- Sr6GaN5 (space group P63/mcm): r2SCAN averaged LO-phonon energy E_LO 48 meV
- CdAg2SiTe3S (space group Cm, #8): r2SCAN+rVV10 and r2SCAN averaged LO-phonon energy E_LO 21 meV